Compound	Symmetry	System	Functional	Remark	Result
SrMnSb$_2$	P4/nmm	-	B3PW91	-	total magnetic moment per atom 0.00 μB/atom
InGaAlSb$_3$	Cm	+3% uniaxial strain along [001]	r2SCAN+D3(BJ)-ATM	-	calculated direct gap E$_g$,dir 0.554 eV
Fe$_4$Pt$_2$Au$_3$	Imm2	-	GGA-PBEsol	-	heat of formation 0.05 eV atom⁻¹
RhGe2	Fm-3m	-	PET-OMat-S (machine-learned potential)	without LO-TO splitting	top zone-centre optical mode 173 1/cm
CsSbN$_2$	Fd$\bar{3}$m	-	r²SCAN	-	median photon energy hν for optical transitions 5.913 eV
AgAl$_3$In$_2$Se$_8$	P$\bar{4}$	-	mBJ	-	strong-absorption onset (α = 10 μm⁻¹) 3.275 eV; reflectance R at λ = 589 nm 19.11 %; RI at 589 nm 2.549; imaginary refractive index (589 nm) 0.099; RI at 193 nm 2.476; imaginary refractive index (193 nm) 1.636
Pd$_3$In	Pm$\bar{3}$m	+1.2% biaxial strain in the (110) plane	SCAN+rVV10	-	atomic volume 15.9 Å3/atom
CaPb$_3$	Pm$\bar{3}$m	-1% biaxial strain in the (001) plane	GGA-PBEsol	without LO-TO splitting	top zone-centre optical mode 157 1/cm